Calculated properties

Q: What does DFT (PBEsol) give for ScIn3O6 [P-6m2]?
A: The theoretical E$_{g}$ is 1.35 eV.

Q: What does DFT-LDA give for Ge$_{2}$TaW [Pm]?
A: The density of states within about 0.2 eV of the Fermi energy is 0.521 states/eV per atom and the average v$_{F}$ is 5.020 10⁵ m/s.

Q: What does DFT (PBEsol) give for Ag$_{2}$O [Pnma]?
A: The ΔH$_{f}$ is 0.03 eV atom⁻¹.
Measurements on Ag2O (Pn-3m) find a formation enthalpy of -31.05 kJ/mol (298.15 K).

Task: estimate the DFT (PBEsol) result for Co$_{4}$HfSc [F$\bar{4}$3m].
Answer: room-temperature resistivity 35.2 μΩ·cm